Compound	Symmetry	Case	Theory	Remark	Calculated band gap E_g [eV]
BiSb₃SeTe₅	#8	biaxial ε_∥ = -3%, (100) plane	PBE+D3	doubtful: so small a gap may close between the k-points	0.10
InAlPAs	P3m1	on the lattice of InGaPAs	r²SCAN	-	1.07